DFT results

According to r2SCAN on r2SCAN+rVV10 geometries, a surface Si atom (bonded to 3 O, and to O of the adsorbate; 2.1 Å below the adsorbate-free surface's top heavy atom) beside reacted acetylacetone (enol) (turned into C6H11O2 (with CH3 from the slab, on Si)) on (101) face of alpha-cristobalite (SiO$_2$) bearing 4.9 silicon-bonded CH$_3$ groups per square nanometer (coverage 0.61 per nm²) (remark: other products may be lower) has an initial-state Bader charge of Si (no core hole) of 3.23 e and a q$_{Bader}$(Si) with the core hole (hole charge included) of 3.48 e.
According to binary-encounter-Bethe (BEB) theory on Hartree-Fock orbitals with an ωB97M-V threshold, gaseous Ni(C2Me2)(CO)2 (name: (2-butyne)dicarbonylnickel) (remark: not checked against measurements; its ionization threshold is unsure; Hartree-Fock's electronic state may differ from DFT's) has a total electron-impact ionization cross section at the peak of 17.3 Å² and an electron energy E$_{max}$ at peak ionization cross section of 92 eV.